First-principles data

cubic NaRb₃ (#225); PET-OMat-S (machine-learned potential); mixing energy relative to Rb and Na in the Im3̄m structure: 24.35 meV per atom
cubic Na₃Rb (#225); DFT-PBEsol (remark: doubtful: the cell and its end members may not have kept one structure); mixing energy relative to Rb and Na in the Im3̄m structure: 42.11 meV per atom